Computed values

ordered Cd$_{0.875}$Zn$_{0.125}$S in P3m1, trigonal by DFT (r2SCAN) => lowest optical phonon at the zone centre (negative if imaginary) 20.65 cm⁻¹, mean lattice thermal conductivity at 300 K 7.702 W/(m K), lattice thermal conductivity across the c axis at 300 K 8.228 W/(m K), lattice thermal conductivity along the c axis at 300 K 6.651 W/(m K), mean lattice thermal conductivity at 300 K with a single isotope of each element 7.984 W/(m K)
Sc$_4$GeSe$_2$O in P2/m, monoclinic by DFT (PBEsol) => lowest optical phonon at the zone centre (negative if imaginary) 88.25 cm⁻¹